First-principles data

- Ta on W's site beside a vacancy of Se in free-standing monolayer 2H-WSe2: r2SCAN+rVV10 preferred charge state when the Fermi level lies at the middle of the band gap -1 e
- Pd adatom defect in free-standing monolayer h-BN: rev-vdW-DF2 preferred charge state when the Fermi level lies at the middle of the band gap 0.00 e
- substitutional defect Sb_Ga in an unsupported GaSe sheet one monolayer thick: rev-vdW-DF2 preferred charge state when the Fermi level lies at the middle of the band gap 0.00 e
- N2 on Se's site in free-standing monolayer 2H-MoSe2: HSE06 preferred charge state when the Fermi level lies at the middle of the band gap 0.00 e, most positive thermodynamically stable charge 1 e, smallest stable q (signed) -1 e
- O atom adsorbed on the surface of a freestanding 1T-HfS₂ monolayer: HSE06 preferred charge state when the Fermi level lies at the middle of the band gap 0.00 e, most positive thermodynamically stable charge 2 e, smallest stable q (signed) 0.00 e
- Ru substituting for W in free-standing monolayer 2H-WS₂: r2SCAN+rVV10 preferred charge state when the Fermi level lies at the middle of the band gap 0.00 e
- Cu substituting for Te in free-standing monolayer 2H-MoTe₂: HSE06 preferred charge state when the Fermi level lies at the middle of the band gap 0.00 e, most positive thermodynamically stable charge 1 e, smallest stable q (signed) -1 e
- Ti substituting for Mo in free-standing monolayer 2H-MoS₂: rev-vdW-DF2 preferred charge state when the Fermi level lies at the middle of the band gap -1 e
- single H atom adsorbed on free-standing puckered SnS monolayer: rev-vdW-DF2 preferred charge state when the Fermi level lies at the middle of the band gap 1 e
- Se substitutional at the S site of freestanding single-layer 1T-ZrS₂: HSE06 (remark: a charge is only barely stable) preferred charge state when the Fermi level lies at the middle of the band gap 0.00 e, most positive thermodynamically stable charge 2 e, smallest stable q (signed) 0.00 e
- N-doped puckered GeSe monolayer, N on the Se sublattice, free-standing: rev-vdW-DF2 preferred charge state when the Fermi level lies at the middle of the band gap -1 e
- H-adatom defect on free-standing monolayer PdS₂ in the pentagonal phase: r2SCAN+rVV10 preferred charge state when the Fermi level lies at the middle of the band gap 0.00 e